Task: estimate the r2SCAN ΔSCF on r2SCAN+rVV10 geometries result for a C atom (in a molecule with no bond to the surface; bonded to 3 H and C; one of 4 alike) of intact adsorbed SiH3(NiPr2) on α-cristobalite SiO2(101) with 4.9 single silanols per nm² (coverage 0.61 per nm²) (remark: not checked against measurements).
Answer: BE(C 1s) − BE(C 1s, C bonded to 3 H and C in SiH3(NiPr2) gas) 0.07 eV, initial-state C 1s CLS vs. C with 3 H and one C as nearest neighbors in SiH3(NiPr2) vapor 0.72 eV and relaxation contribution to the C 1s chemical shift, referenced to carbon bonded to 3 H and one C in the free SiH3(NiPr2) molecule -0.65 eV

Task: estimate the r2SCAN ΔSCF on r2SCAN+rVV10 geometries result for a C atom (bonded to 3 C and Ru) of intact adsorbed Ru(EtCp)2 on clean RuAl(110) (surface concentration Γ = 1.00 nm⁻²) (remark: not checked against measurements; partly dissociated, with a bond stretched by over 18%; at best metastable, as a reacted form is lower).
Answer: core-level C 1s binding-energy shift (relative to C bonded to 3 C and Ru in gaseous Ru(EtCp)2, after adding the adsorbate-free surface's work function) -0.56 eV, initial-state part of the C 1s shift (relative to C bonded to 3 C and Ru in gaseous Ru(EtCp)2, after adding the adsorbate-free surface's work function) 1.88 eV and final-state (screening) part of the C 1s shift (relative to C bonded to 3 C and Ru in gaseous Ru(EtCp)2, after adding the adsorbate-free surface's work function) -2.44 eV

Task: estimate the PBEsol ΔSCF on r2SCAN+rVV10 geometries result for a C atom (in C4H10Ga; bonded to 3 H and C; C-C 1.54 Å) of reacted GaEt3 (split into C4H10Ga (on Al and O) and C2H5 (on Al)) on bare α-Al2O3(0001) (coverage 0.73 per nm²) (remark: not checked against measurements; other products may be lower).
Answer: C 1s CLS (zero at C attached to 3 H and C in gas-phase Et3Ga) -0.35 eV

Q: What does HSE06 ΔSCF on r2SCAN+rVV10 geometries give for a C atom (bonded to 2 C and N) of intact adsorbed aniline on hydroxylated monoclinic HfO2(-111) surface (2.3 terminal OH/nm², 2.3 bridging OH/nm²) (surface concentration Γ = 0.76 nm⁻²) (remark: not checked against measurements)?
A: The C 1s binding energy shift vs. C bound to N and 2 C in gaseous aniline is -0.23 eV.

Task: estimate the PBEsol ΔSCF on r2SCAN+rVV10 geometries result for a C atom (in C8H10O2Ru; bonded to O and Ru, and to 3 Mo of the surface) of reacted tricarbonyl(2,3-dimethylbutadiene)ruthenium (split into C8H10O2Ru (on Mo and O) and CO (on Mo)) on half-monolayer (2×1) phase of O in triply coordinated sites on Mo(110) (surface concentration Γ = 0.89 nm⁻²) (remark: not checked against measurements; other products may be lower).
Answer: C 1s core-level shift (work function of the adsorbate-free surface added) with respect to C bound to O and Ru in gaseous Ru(dmbd)(CO)3 -2.64 eV

Task: estimate the PBEsol ΔSCF on r2SCAN+rVV10 geometries result for a C atom (bonded to 3 H and C) of intact adsorbed MeCHO on O-precovered Ru(0001) (0.25 ML, hcp sites, 2×2) (surface concentration Γ = 0.99 nm⁻²) (remark: not checked against measurements; the hole is probably overscreened in this small cell).
Answer: core-level C 1s binding-energy shift (relative to C bonded to 3 H and C in gaseous MeCHO, after adding the adsorbate-free surface's work function) -0.67 eV

Q: What does RPBE ΔSCF on r2SCAN+rVV10 geometries give for a C atom (in C5MoO5; bonded to O and Mo; one of 3 alike) of the adsorbed product of the step Mo(CO)6 → Mo(CO)5* + CO* on bare Cu(111) slab (surface concentration Γ = 1.14 nm⁻²) (remark: not checked against measurements; the product may have lower forms)?
A: The C 1s core-level shift (work function of the adsorbate-free surface added) with respect to C bound to O and Mo in gaseous molybdenum hexacarbonyl is -2.58 eV.

Q: What does RPBE ΔSCF on r2SCAN+rVV10 geometries give for a C atom (bonded to H, 2 C and Co, and to Ti of the surface; C-C 1.43 Å, C-Co 2.16 Å, C-surface Ti 2.33 Å) of intact adsorbed CoCp2 on bare C54-TiSi2(001) (coverage 0.64 per nm²) (remark: not checked against measurements; the thin slab distorts; the surface is metastable, as it has a lower form; partly dissociated, with a bond stretched by over 18%)?
A: The carbon 1s core-electron binding energy shift (ΔCEBE) from C bonded to 4 H in gaseous CH4, after addition of the work function of the surface without adsorbate is -2.59 eV.

Q: What does r2SCAN ΔSCF on r2SCAN+rVV10 geometries give for a C atom (bonded to O and 2 C, and to Si of the surface) of intact adsorbed acetylacetone (enol) on clean Si(100)-p(2×2) surface with asymmetric dimers (surface concentration Γ = 0.85 nm⁻²) (remark: not checked against measurements; at best metastable, as a reacted form is lower)?
A: The C 1s CLS (ref. C in gas-phase acacH, bonded to O and 2 C, heavy-neighbour distances 1.31, 1.38 and 1.49 Å) is -2.23 eV, the initial-state part of the C 1s shift (relative to C bonded to O and 2 C in gaseous Hacac, 1.31, 1.38 and 1.49 Å from its heavy neighbours) is -0.09 eV and the final-state (screening) part of the C 1s shift (relative to C bonded to O and 2 C in gaseous Hacac, 1.31, 1.38 and 1.49 Å from its heavy neighbours) is -2.14 eV.

Task: estimate the HSE06 ΔSCF result for a C atom (bonded to 3 Si at 1.79 to 1.80 Å; 0.0 Å from the defect's centre; 0.8 Å into the 4H-SiC from the interface at the C face (000-1) of 4H-SiC) at a C dangling bond (backed by three Si) (charge -1; 0.8 Å into the 4H-SiC from the interface at the C face (000-1) of 4H-SiC) in a stack of SiO2 on the polar faces of 4H-SiC (model 2) (remark: atoms' shifts narrowly missed their lab check; one small model of the interface).
Answer: XPS binding-energy shift of C 1s from the same atom's defect-free value -2.30 eV

Q: What does r2SCAN ΔSCF on r2SCAN+rVV10 geometries give for a C atom (in C2H3O; bonded to 3 H and C) of reacted acetic acid (split into C2H3O (on N and Si) and OH (on Si)) on pristine (0001) facet of β-phase Si3N4 (surface concentration Γ = 0.67 nm⁻²) (remark: not checked against measurements; the surface is metastable, as it has a lower form; other products may be lower)?
A: The BE(C 1s) − BE(C 1s, C bonded to 3 H and C in AcOH gas) is -0.34 eV, the initial-state C 1s CLS vs. C with 3 H and one C as nearest neighbors in AcOH vapor is 1.04 eV and the relaxation contribution to the C 1s chemical shift, referenced to carbon bonded to 3 H and one C in the free AcOH molecule is -1.38 eV.

Task: estimate the r2SCAN ΔSCF result for P on Si's site next to a vacancy of Si in 4H-SiC in P63mc (4H polytype, charge -3, on the Si site with 4 C at 1.88 to 1.89 Å and the Si site with 4 C at 1.89 to 1.90 Å, atom: C with 1 P at 1.69 Å and 2 Si at 1.81 Å, 1.7 Å from the defect) (remark: such values missed their lab check).
Answer: ΔE_B(C 1s) relative to the same site in the perfect lattice -2.09 eV, C 1s core-level binding energy shift relative to the average over C sites in the perfect crystal -2.11 eV, initial-state C 1s binding-energy shift with respect to the corresponding site in the pristine crystal -1.96 eV and screening contribution to the C 1s binding-energy shift with respect to the corresponding site in the pristine crystal -0.13 eV